First-principles data

With HSEsol, we obtain for Fe2Pd3Ag [P4/mmm] a volume of 14.4 Å³ per atom.
With DFT-HSE06, we obtain for AlMo4GeC2 [P-6m2] a density of states within about 0.2 eV of the Fermi level of 0.414 states/eV per atom.
Calculations on Zn4CdSe4Te [Imm2] with DFT-PBEsol yield a lowest optical phonon at the zone centre (negative if imaginary) of 34.76 cm⁻¹.
With DFT-PBEsol, we obtain for RbCsH2S2 [Pm] (remark: without LO-TO splitting) a highest zone-center phonon of 2568 cm⁻¹.